Calculated properties

| formula | symmetry | theory | formation energy per atom [eV/atom] |
|---|---|---|---|
| B6 Lu1 Mg2 | Cmmm | PBE | -0.32 |